Calculations on CuFe2O2F4 in P42/mnm with r2SCAN+U+rVV10 yield an enthalpy of formation of -2.02 eV atom⁻¹.
Calculations on hexagonal LiCaAs(10-11) surface in #189 with r²SCAN yield a surface energy σ of 0.88 J m-2.
With r²SCAN, we obtain for orthorhombic BaTi2PdAs4 in #57 an enthalpy of formation of -0.89 eV atom⁻¹.
With r²SCAN, we obtain for TaCoB2 in Pnma a total magnetic moment per atom of 0.00 μ_B/atom.
Calculations on monoclinic Li5N in #15 with PET-MAD, harmonic, on a structure that the potential relaxed and DFT didn't yield a lowest Γ-point optical phonon frequency from a machine-learned potential (negative if imaginary) of 120 cm⁻¹, a highest zone-centre mode wavenumber from an ML force field neglecting LO/TO splitting of 611 cm⁻¹, a MLIP-predicted frequency of the softest cell-doubling mode (negative for an unstable mode) of 69 cm⁻¹, a frequency of the most unstable phonon mode with a machine-learned interatomic potential (negative, or 0 if all modes are stable) of 0 cm⁻¹, an upper limit of the phonon spectrum predicted by an ML potential of 611 cm⁻¹ and a ⟨ωph⟩ (ML potential) of 343 cm⁻¹.
With r²SCAN, we obtain for VCrSn in P4/nmm a crystal density of 7.26 g/cm³, a cohesive energy (E_coh) of 3.80 eV atom⁻¹ and a density of states at the Fermi level of 0.379 per eV per atom.
Calculations on the (111) surface of Ir2FeAl in Fm-3m with r²SCAN yield a work function φ of 4.66 eV.
Calculations on Mn2TiSi in Fm-3m with r²SCAN yield an incompressibility of 215 GPa.